First-principles data

formula  case  theory  Y-S distance [Å]
gaseous Y(SH)⁻  doublet, anion of: (sulfanyl)yttrium  ωB97X-D3(BJ)  2.586